DFT results

MEAM (force field) gives Pd a highest Γ-point phonon frequency of the simulation cell of 202.1 cm-1.
PET-OMat-S (machine-learned potential) predicts that orthorhombic magnesium iron oxide (MgFeO2) (space group Pmmm, no. 47) (remark: doubtful: this method may have relaxed the cell to another structure than the given one) has a highest Γ-point phonon frequency of the simulation cell of 524.9 cm-1.
MACE-MPA-0 (machine-learned potential) predicts that B2 MnZn (space group Pm-3m) (-0.8% biaxial strain in the (001) plane) has a highest Γ-point phonon frequency of the simulation cell of 224.1 cm-1, a ΔE vs. the undeformed cell of -0.016 meV atom⁻¹ and a mean in-plane stress σ_∥ (positive = tensile) of 0.060 GPa.
PET-OMat-S (machine-learned potential) predicts that monoclinic VCuI2F (space group P2/m, no. 10) has a highest Γ-point phonon frequency of the simulation cell of 344.0 cm-1.
PET-OMAD-S (machine-learned potential) gives cubic PbSiGe2 (space group F-43m, no. 216) a highest Γ-point phonon frequency of the simulation cell of 341.0 cm-1 and an energy relative to the P-4m2 ordering of 24.67 meV atom⁻¹.
MACE-MPA-0 (machine-learned potential) gives Li2CoNiO4 (space group I-4m2) a highest Γ-point phonon frequency of the simulation cell of 404.7 cm-1 and an energy difference with respect to the Imma (form 1) structure of 32.91 meV atom⁻¹.
PET-OMAD-S (machine-learned potential) predicts that monoclinic Cu3PS4 (space group Pc, no. 7) has a highest Γ-point phonon frequency of the simulation cell of 452.0 cm-1 and an energy relative to the Pmn21 ordering of 122.6 meV atom⁻¹.
SevenNet-0 (machine-learned potential) predicts that NaBaHfBiO6 (space group P42/mmc) has a highest Γ-point phonon frequency of the simulation cell of 747.8 cm-1 and an energy relative to the F-43m ordering of 1.144 meV atom⁻¹.